With r²SCAN+rVV10, we obtain for CsAgAsSe3 (C2/m) a number of electrons in occupied 5p states per Cs atom of 6.0, a normalized first moment of the occupied Cs 5p projected density of states about the VBM of -7.52 eV, a number of electrons in occupied 4d states per Ag atom of 9.8, a normalized first moment of the occupied Ag 4d projected density of states about the VBM of -3.52 eV, a number of electrons in occupied 4s states per As atom of 1.5 and a normalized first moment of the occupied As 4s projected density of states about the VBM of -12.06 eV. With r²SCAN shifted to the HSE06 gap, we obtain for CaSn2S3 (P-3m1, trigonal) a calculated energy difference ΔE (absorption onset minus band gap) of 0.59 eV, a threshold energy for direct absorption of 10 per micrometer of 2.23 eV, a direct-transition absorption coefficient α(589 nm) of 7.0 per μm and an ideal solar conversion efficiency of a 0.5 micron thick PV cell without phonon-assisted absorption of 19.3 %.